Computed values

- Bi2HgSn [No. 59]: DFT (r2SCAN) theoretical band gap 0.0 eV
- Zr2Si [I4/mcm], +2.4% uniaxial strain along [110], other dimensions held: DFT (PBEsol) theoretical band gap 0.0 eV [observed: unstrained Zr2Si (tetragonal, I4/mcm): band gap = 0 eV (metallic, no gap)]
- AlGa2LuNi4 [No. 166]: hybrid DFT (HSE06) theoretical band gap 0.0 eV
- Ag2BaCu2EuGe4 [No. 21], uniaxial ε_[001] = +2%, ε⊥ = 0: hybrid DFT (HSE06) theoretical band gap 0.0 eV
- Ba2CoS6U [No. 225]: hybrid DFT (HSE06) (remark: doubtful) theoretical band gap 1.3 eV
- CsNa2OSe3Ta [No. 8]: AM05 theoretical band gap 2.5 eV
- BiTe [P63/mmc]: hybrid DFT (HSE06) theoretical band gap 0.0 eV
- BeCd3S3Se [No. 123]: hybrid DFT (HSE06) (remark: doubtful) theoretical band gap 0.3 eV
- HfO9Sc2Sr3 [No. 164]: TPSS theoretical band gap 0.0 eV
- AgC5N6H3 [No. 14], +2.4% uniaxial deformation along [001]: hybrid DFT (HSE06) theoretical band gap 2.9 eV
- ordered Ge0.75Si0.25 [No. 11], (001) biaxial strain, ε = +2%: hybrid DFT (HSE06) theoretical band gap 0.4 eV
- MgZnPb [P63/mmc]: HSEsol theoretical band gap 0.0 eV
- Al7P6Sb [Cm]: PBE0 theoretical band gap 1.8 eV
- AlIn5N4P2 [No. 156], -2% uniaxial deformation along [11-20]: DFT (PBEsol) theoretical band gap 0.0 eV
- Hg2PbSeTe2 [No. 156], at the lattice parameters of PbCd2SeTe2: hybrid DFT (HSE06) theoretical band gap 0.4 eV
- AuFe4Tb [No. 216]: PBEsol+DMFT (remark: 4f levels left out) theoretical band gap 0.0 eV
- Hg6S4SeTe [No. 156], -1% uniaxial deformation along [11-20]: PBE0 (remark: doubtful) theoretical band gap 0.7 eV
- AsNa6PS8 [No. 6]: hybrid DFT (HSE06) theoretical band gap 3.5 eV
- CdSeSnTe [No. 160], at the lattice parameters of SnGeSeTe: HISS theoretical band gap 0.0 eV
- FeCo3N [Pm-3m]: LDA (VWN) theoretical band gap 0.0 eV
- Se2Si [No. 194]: HSE06+D3(BJ) (remark: doubtful: it relaxed to a cell whose proportions differ from the given one's by over 8%) theoretical band gap 0.0 eV [observed: Se2Si (phase not stated): band gap = 2.4 eV]
- Ba3Au2Zn2P4 [P-3m1], at 8 GPa: hybrid DFT (HSE06) theoretical band gap 0.0 eV
- As2Ni3O8 [No. 2]: hybrid DFT (HSE06) (remark: doubtful: the run may have ended in a false, metastable or unconverged electronic or spin state) theoretical band gap 4.2 eV
- Cd2PbSe3 [No. 156]: PBEsol0 theoretical band gap 2.2 eV
- S3SeSnV [No. 46], biaxially strained by +2% in the (001) plane, cell otherwise fixed: hybrid DFT (HSE06) theoretical band gap 0.0 eV
- Al3In3N3P2Sb [No. 25], (100) biaxial strain, ε = -0.5%: hybrid DFT (HSE06) theoretical band gap 0.0 eV
- Ba4Ge [I4/m]: DFT (r2SCAN) theoretical band gap 0.0 eV
- Mn3Zn11 [No. 71], (001) biaxial strain, ε = -2%: optPBE-vdW theoretical band gap 0.0 eV
- As3N5 [No. 15]: hybrid DFT (HSE06) theoretical band gap 3.4 eV
- CSn [No. 160]: r2SCAN+SOC theoretical band gap 1.0 eV
- MgO7Pb2Si2 [No. 113]: DD-r2SCANH theoretical band gap 5.1 eV
- Al5PdY [No. 123], -1% uniaxial deformation along [100]: HISS+SOC theoretical band gap 0.0 eV